RbAuBr3 (C2/m) | GGA-PBE | unit cell dimension a 12.93 angstrom | b-axis length 7.494 angstrom | unit-cell parameter c 8.497 angstrom | crystal density 4.745 g/cm^3 | average nearest-neighbor distance ⟨dNN⟩ 2.700 angstrom | lattice parameter β (conventional cell) 117.4 deg
tetragonal Sc3AlN4 (I4/mmm) | GGA-PBE | unit cell dimension a 4.448 angstrom | unit-cell parameter c 8.766 angstrom | crystal density 4.172 g/cm^3 | average nearest-neighbor distance ⟨dNN⟩ 2.161 angstrom
trigonal Na2CoO2F (P-3m1) | PBE+U | unit cell dimension a 2.979 angstrom | unit-cell parameter c 16.16 angstrom
TiSSe, freestanding sheet, +2.4% uniaxial strain in its plane, at right angles to a shortest lattice vector | GGA-PBEsol | unit cell dimension a 3.384 angstrom | b-axis length 6.058 angstrom | average nearest-neighbor distance ⟨dNN⟩ 2.439 angstrom | geometric thickness (center to center of the outermost atoms) 3.122 angstrom | minimum distance from Ti to its nearest neighbors 2.382 angstrom | maximum first-shell Ti–neighbour separation r_max 2.560 angstrom
hexagonal YRh5 (P6/mmm) | GGA-PBEsol | unit cell dimension a 5.149 angstrom | unit-cell parameter c 4.269 angstrom | crystal density 10.22 g/cm^3 | average nearest-neighbor distance ⟨dNN⟩ 2.650 angstrom; vs measured: a = 5.141, c = 4.294 Å
monoclinic W2MoS3Se3 (Cm) | PBE+D3(BJ) | unit cell dimension a 16.71 angstrom | b-axis length 3.217 angstrom | unit-cell parameter c 6.500 angstrom | crystal density 7.891 g/cm^3 | average nearest-neighbor distance ⟨dNN⟩ 2.447 angstrom | lattice parameter β (conventional cell) 106.4 deg
tetragonal Y2Sc5GaN8 (P4/mmm) | GGA-PBEsol | unit cell dimension a 4.588 angstrom | unit-cell parameter c 8.996 angstrom | crystal density 5.124 g/cm^3 | average nearest-neighbor distance ⟨dNN⟩ 2.213 angstrom
MgZnSn2O6 (R3) | GGA-PBE | unit cell dimension a 5.350 angstrom | unit-cell parameter c 14.30 angstrom | crystal density 5.943 g/cm^3 | average nearest-neighbor distance ⟨dNN⟩ 2.060 angstrom | minimum distance from Zn to its nearest neighbors 2.057 angstrom | maximum first-shell Zn–neighbour separation r_max 2.057 angstrom
orthorhombic YNbO4 (Cmmm), at 12 GPa | r²SCAN | unit cell dimension a 6.785 angstrom | b-axis length 6.926 angstrom | unit-cell parameter c 3.192 angstrom | crystal density 5.442 g/cm^3 | average nearest-neighbor distance ⟨dNN⟩ 1.994 angstrom | minimum distance from Nb to its nearest neighbors 1.911 angstrom; vs measured: YNbO4 (β-fergusonite, C2/c) at ambient pressure: density = 5.57 g/cm³ (calculated from cell)
trigonal In6Sb5N (P31m), -3.6% biaxial strain in the (0001) plane | r²SCAN | unit cell dimension a 7.399 angstrom | unit-cell parameter c 7.416 angstrom | crystal density 6.196 g/cm^3 | average nearest-neighbor distance ⟨dNN⟩ 2.515 angstrom | minimum distance from N to its nearest neighbors 2.175 angstrom | maximum first-shell N–neighbour separation r_max 2.190 angstrom
hexagonal TiSiC2 (P63mc), +1.5% biaxial strain in the (0001) plane | GGA-PBEsol | unit cell dimension a 3.216 angstrom | unit-cell parameter c 10.55 angstrom | crystal density 3.513 g/cm^3 | average nearest-neighbor distance ⟨dNN⟩ 1.937 angstrom | minimum distance from C to its nearest neighbors 1.903 angstrom | maximum first-shell C–neighbour separation r_max 2.058 angstrom
monoclinic NbV3O8 (Cm) | PBE+U | unit cell dimension a 12.47 angstrom | b-axis length 3.819 angstrom | unit-cell parameter c 6.713 angstrom | lattice parameter β (conventional cell) 106.4 deg